Simulation summary

With r2SCAN+rVV10, we obtain for C15H13ClN4O2 (P-1) a m_h* along a of 7.2 m_0.
With r2SCAN+rVV10, we obtain for CsScP2SeS6 (C2) a hole effective mass m_h* at 12° to the [10−1] axis of 1.3 m_0, a hole effective mass m_h* at 4° to the [101] axis of 2.1 m_0 and a m_h* along b of 6.5 m_0.
Calculations on RaP3 (C2/m) with r2SCAN+rVV10 yield a m_h* along b of 0.76 m_0, a hole effective mass at 13° from the c axis of 1.0 m_0 and an effective hole mass along a direction tilted 13° from the normal to the b–c plane of 3.1 m_0.
Calculations on Fe3CoBi4O12 (P1) with r2SCAN+U yield a hole effective mass m_h* at 10° to the [1−11] axis of 1.9 m_0, a hole effective mass m_h* at 19° from [010] of 3.0 m_0 and an effective hole mass along a direction tilted 14° from the normal to the b–c plane of 6.1 m_0.
Calculations on FeK2S2F (P-3m1) with r2SCAN meta-GGA yield an ab-plane hole mass of 1.9 m_0.
Calculations on Cu2ZnSnSeS3 (P1) with r2SCAN meta-GGA yield a m_h at 44° to the (001) plane normal of 0.41 m_0, a hole effective mass m_h* at 21° from [010] of 0.97 m_0 and an effective hole mass along a direction tilted 14° from the normal to the b–c plane of 1.6 m_0.
Calculations on MgV3O7 (Pnma) with r2SCAN+U yield a c-axis hole effective mass of 22 m_0.
With r2SCAN meta-GGA, we obtain for Sr2NpO6H (P1) a m_h at 21° to the (001) plane normal of 4.1 m_0, a hole effective mass m_h* at 10° to the [110] axis of 9.3 m_0 and a hole effective mass m_h* at 24° to the [1−10] axis of 13 m_0.